DFT results

We ran r²SCAN+rVV10 on the reaction C5H13O2Si* + H2O → C5H14O3Si + H* at a full inhibitor layer of trimethoxy(propyl)silane (bound by Si(nPr)(OMe)3 + H* → SiC5H13O2* + CH4O; 2.8 per nm²) on amorphous SiO2 with 4.1 OH per nm² (1.45 nm² cell) (remark: one patch of a glass that a learned potential made; the slab has a lower form) and found that its partial charge of the reacting Si atom at the transition state from Bader analysis is 3.19 e and its partial charge of the reacting H atom at the transition state from Bader analysis is 0.67 e.